Computed values

ZnBi2F8(010) surface in C2/m, #12, 7.3 Å thick film | r2SCAN meta-GGA | E_surf: 0.44 J m⁻²